First-principles data

We ran r2SCAN+rVV10 on the reaction Zn(CH3)2(g) → ZnCH3* + CH3* (dissociative adsorption; ZnCH3 goes to the P atom and CH3 to the In atom) at two bonded surface atoms (bare In and bare P) on clean (110)-oriented InP surface (cell cross-section 1.47 nm² parallel to the surface) and found that its QTAIM (Bader) charge of the reacting P atom at the transition state is -1.02 e, its QTAIM (Bader) charge of the reacting In atom at the transition state is 1.00 e, its QTAIM (Bader) charge of the reacting Zn atom at the transition state is 0.75 e and its QTAIM (Bader) charge of the reacting C atom at the transition state is -0.46 e.